Calculated properties

formula	space group	system	method	remark	defect formation enthalpy ΔHf [eV]
ZnNi4Ca2P3	No. 115	neutral phosphorus on the nickel site (PNi) (site 1 of 3), 30-atom supercell, elemental reference states	PET-OMat-S (machine-learned potential)	-	1.78
Mo4NiCuAl10	Pmmm	neutral Mo vacancy (site 2 of 3), 32-atom cell, from the pure elements	DFT (PBEsol)	-	1.93
Pt2Mg5	No. 2	neutral magnesium vacancy (VMg) (next to 8 Mg and 4 Pt), 28-atom cell, Pt-rich growth conditions	r2SCAN meta-GGA	-	0.53
In3Rh2Ti3	No. 189	neutral indium vacancy (VIn), 24-atom supercell, elemental reference states	r2SCAN+SOC	doubtful: it includes the strain energy of another functional's geometry	2.10
ordered InSe0.5S0.5	No. 44	neutral indium vacancy (VIn) (site 1 of 4), 32-atom supercell, elemental reference states	r2SCAN+rVV10	-	2.97
Zn4Pt2La	No. 136	neutral zinc vacancy (VZn), 28-atom supercell, elemental reference states	DFT (PBEsol)	-	1.40
SnCdPb6S8	No. 10	neutral sulfur vacancy (VS) (next to 5 Pb and 1 Sn), 32-atom supercell, elemental reference states	r2SCAN meta-GGA	-	2.36
Rb2Ti6O13	C2/m	neutral O vacancy (site 3 of 7), 42-atom cell, from the pure elements	MACE-MPA-0 (machine-learned potential)	-	4.69
ZrSeTe	-	neutral tellurium on the selenium site (TeSe) in a sheet, 48-atom supercell, elemental reference states	HSE06 hybrid DFT	doubtful: it includes the strain energy of another functional's geometry	0.74
AlGa2Sb3	No. 25	neutral gallium on the antimony site (GaSb) (site 1 of 4), 24-atom supercell, elemental reference states	SOGGA11	doubtful: it includes the strain energy of another functional's geometry	1.07
C14 Mn2Nb	-	neutral manganese vacancy (VMn) (site 1 of 2), 36-atom cell, Nb-rich growth conditions	DFT-LDA	doubtful: it includes the strain energy of another functional's geometry	2.60
Sc4CSb2	No. 139	neutral hydrogen interstitial (H_i), 35-atom supercell, elemental reference states	DFT-LDA	doubtful: it includes the strain energy of another functional's geometry	-0.04
Ti2Ta2Co	I4/mmm	neutral Ti-on-Ta antisite, 25-atom cell, from the pure elements	r2SCAN meta-GGA	doubtful: it includes the strain energy of another functional's geometry	-0.08
Rh7Ru5	No. 10	neutral ruthenium vacancy (VRu) (next to 6 Rh and 6 Ru), 24-atom cell, Ru-rich growth conditions	SevenNet-0 (machine-learned potential)	-	1.44
ordered CuIn0.75Ga0.25O2	No. 10	neutral oxygen vacancy (VO) (site 2 of 4), 32-atom supercell, elemental reference states	SevenNet-l3i5+D3(BJ) (machine-learned potential)	-	4.00
GaCoFeTi	No. 216	neutral iron on the cobalt site (FeCo), 32-atom supercell, elemental reference states	DFT (PBEsol)	-	0.28
TiHf2Ge2	No. 127	neutral carbon interstitial (C_i), 30-atom supercell, elemental reference states	AM05	doubtful: it includes the strain energy of another functional's geometry	-1.46
SnSi4C	Cm	neutral C vacancy (next to 4 Si), 36-atom cell, from the pure elements	DFT (PBEsol)	-	0.09
SnHf3SSe7	No. 156	neutral selenium vacancy (VSe) (site 3 of 7), 36-atom supercell, elemental reference states	rVV10	-	3.32
La2RhSi3	P6/mmm	neutral La-on-Rh antisite, 24-atom cell, from the pure elements	HSE06 hybrid DFT	doubtful: it includes the strain energy of another functional's geometry	3.90
Sn3Pt2Sc3	No. 157	neutral scandium vacancy (VSc), 24-atom supercell, elemental reference states	PET-MAD-S 1.6 (machine-learned potential)	-	2.81
AlIn2As3	No. 164	neutral oxygen interstitial (O_i), 24-atom supercell, elemental reference states	DFT (PBEsol)	-	-2.05
Al3Ni2Nb	No. 123	neutral aluminum vacancy (VAl) (8-fold site), 24-atom supercell, elemental reference states	TM	doubtful: it includes the strain energy of another functional's geometry	3.23
ordered WSe0.5Te1.5	No. 164	neutral tellurium self-interstitial (Te_i), 48-atom supercell, elemental reference states	r2SCAN+rVV10	doubtful: the cells may differ in a second way, such as a distortion that only some of them made, so their differences needn't come from the stated change	2.49
K2LiSb	Cmcm	neutral Li-on-Sb antisite, 32-atom cell, from the pure elements	r2SCAN+rVV10	doubtful	3.78
CoMn4Ti5	No. 123	neutral titanium vacancy (VTi) (site 1 of 3), 40-atom supercell, elemental reference states	r2SCAN+rVV10	doubtful: it includes the strain energy of another functional's geometry	2.94
TaMoS2Se2	No. 187	neutral sulfur vacancy (VS), 24-atom supercell, elemental reference states	SCAN	doubtful: it includes the strain energy of another functional's geometry	2.67
ZnFr4P2	No. 166	neutral francium vacancy (VFr) (6-fold site), 28-atom supercell, elemental reference states	r2SCAN+D3(BJ)	doubtful: it includes the strain energy of another functional's geometry	1.72
ordered K1.5Na0.5PO3F	No. 164	neutral fluorine self-interstitial (F_i), 42-atom supercell, elemental reference states	DFT-LDA	doubtful: it includes the strain energy of another functional's geometry	-0.65
BiSn3Mg4Ba2	No. 115	neutral bismuth on the barium site (BiBa), 30-atom supercell, elemental reference states	rev-vdW-DF2	doubtful: it includes the strain energy of another functional's geometry	3.01
AlGa6N3P4	No. 160	neutral nitrogen on the phosphorus site (NP) (site 2 of 4), 56-atom supercell, elemental reference states	r2SCAN+D4	-	-0.14
SnCdO2	No. 1	neutral oxygen vacancy (VO) (next to 3 Cd and 1 Sn), 24-atom supercell, elemental reference states	SevenNet-l3i5+D3(BJ) (machine-learned potential)	-	2.41